Calculated properties

* the aqueous cleavage of the Ge-H bond of GeH2(GeH3)-H (a cluster model of germanium) by NH2O⁻, 3 further explicit waters, etchant at 1 mol/L, associative path: ωB97M-V/C-PCM//B3LYP-D4 (remark: this method missed its lab check; the change with temperature is unreliable; ωB97M-V's barriers for Ge and SiGe are far above those from measured etch rates) log10(k_Eyring/s⁻¹) per bond at 80 °C with 1 mol/L etchant -6.7